Calculations on YCoRuGe2 in I-4m2 with mBEEF yield an electronic density of states near the Fermi level (within about 0.4 eV) of 0.421 states/eV per atom.
With HSE06, we obtain for the Sn4PSe3(100) surface in I4/mmm (5.8 Å film) (remark: doubtful) an E_vac − E_F of 4.6 eV.
Calculations on the RhCu3(100) surface in I4/mmm (5.5 Å film) with vdW-DF3-opt1 yield an E_vac − E_F of 5.1 eV.
With r²SCAN, we obtain for Ga incorporated on the Te sublattice (GaTe) in caesium tellurite (Cs2TeO3) in P3 (1 in 6) a length of lattice vector a of 6.790 Å, a c-axis length of 8.014 Å, an average nearest-neighbor distance at the 3-coordinate dopant site of 1.780 Å and a volume change per atom of 0.071 %.
Calculations on Ta incorporated on the Sr sublattice (TaSr) (site 1 of 2) in Sr3SbO6 in R-3 (1 in 12) with r²SCAN (remark: doubtful) yield a substitutional energy of -8.2 eV.
Calculations on Zn substituting for Cu in CoCuAl2 in Fm-3m (1 in 8) with LDA (remark: doubtful) yield a substitutional energy of 0.7 eV.
Calculations on Rh incorporated on the Si sublattice (RhSi) in sinoite (disilicon dinitride oxide) (1 in 12) with MACE-MPA-0 (machine-learned potential) yield a substitutional energy of 7.7 eV.
With vdW-DF-cx, we obtain for Ba3SrAs in R-3m an electronic density of states near the Fermi level (within about 0.4 eV) of 1.010 states/eV per atom.
Calculations on Cu4MnTe4 in I-42m with PET-OMat-S (machine-learned potential) yield a VRH shear modulus G of 16.06 GPa, a modulus of elasticity (Hill average) of 43.63 GPa, an elastic stiffness constant C11 of 64.53 GPa, an elastic stiffness constant C12 of 43.48 GPa, an elastic stiffness constant C13 of 43.95 GPa and an elastic stiffness constant C33 of 71.60 GPa.
Calculations on RhNiSi2 in P4mm with HSE03 yield an electronic density of states near the Fermi level (within about 0.4 eV) of 0.279 states/eV per atom.
With HSE06, we obtain for the (010) surface of Hf2ZrCoCu2Al3 in Amm2 (22.3 Å film) an electronic density of states near the Fermi level (within about 0.2 eV) of 0.472 states/eV per atom.
Calculations on Ti5Ni6Al in Immm with MACE-MPA-0 (machine-learned potential) yield a K_0 of 146 GPa.
Calculations on a neutral Te vacancy (site 2 of 8) in W2TiMoTe8 in P3m1 (36-atom cell) with r²SCAN+rVV10 yield a mean radial displacement of the defect's first coordination shell (positive outward) of 0.469 Å and a maximum host-atom displacement Δr_max of 1.735 Å.
With r²SCAN, we obtain for the (110) surface of MnRhTe in F-43m (4.3 Å film) an E_vac − E_F of 4.3 eV.
With HISS, we obtain for a neutral Ag vacancy (next to 6 Ag and 6 Cu) in Ag5Cu4 in P31m (27-atom cell) an electronic density of states near the Fermi level (within about 0.4 eV) of 0.232 states/eV per atom.
Calculations on Al incorporated on the Ge sublattice (AlGe) in SrZrGe2O7 in C2 (1 in 6) with LC-ωPBE (remark: doubtful) yield a calculated largest energy gap near the Fermi level of 7.980 eV.